Simulation summary

- Mn4STe3 in R3m: HSE06 (remark: not the ground state) theoretical energy gap 1.17 eV